tetragonal Br₆CdCs₂Pb (space group #123)
functional: WC
remark: doubtful: it includes the strain energy of another functional's geometry
formation energy: -1.37 eV per atom

ZrGe2SiO8 (space group Cmmm), -0.8% biaxial strain in the (001) plane
functional: DFT (PBEsol)
longest distance from Ge to its first shell of neighbours: 1.937 Å
strain normal to the (001) plane: 0.511 %

B2 PdMn (space group Pm-3m)
functional: DFT (PBEsol)
remark: not the ground state
density of states within about 0.2 eV of the Fermi level: 0.557 states/eV per atom
mean Fermi velocity: 6.016 10⁵ m/s
spin polarisation near the Fermi level: -42.62 %
elastic constant C11: 134.6 GPa
elastic constant C12: 162.8 GPa
elastic constant C44: 93.05 GPa

gray Se
functional: PET-MAD-S 1.6 (machine-learned potential)
remark: doubtful: it includes the strain energy of another functional's geometry
energy relative to the C2/m structure: -235.6 meV/atom